First-principles data

When YAlTeO6 [No. 149] is calculated with the Wannier-Mott model (on r²SCAN's masses and permittivity), the exciton binding energy in the hydrogenic Wannier model is 0.522 eV and the exciton radius in the hydrogenic Wannier-Mott model is 4.0 Å. When Sr5Sn2P6 [Pbam] is calculated with the Wannier-Mott model (on r²SCAN's masses and permittivity), the exciton binding energy in the hydrogenic Wannier model is 0.030 eV and the exciton radius in the hydrogenic Wannier-Mott model is 28.3 Å. When trirutile zinc tantalate is calculated with the Wannier-Mott model (on r²SCAN's masses and permittivity), the exciton binding energy in the hydrogenic Wannier model is 0.433 eV and the exciton radius in the hydrogenic Wannier-Mott model is 3.3 Å. We ran the Wannier-Mott model (on r²SCAN's masses and permittivity) on RbKMg2F6 [No. 225] and found that its exciton binding energy in the hydrogenic Wannier model is 1.279 eV and its exciton radius in the hydrogenic Wannier-Mott model is 2.7 Å.